Simulation summary

* TaNbO5 in #9, (20-1) slab, a half-occupied layer of O termination above Nb and 2 O, from the bulk band edges: r²SCAN ionization potential 9.02 eV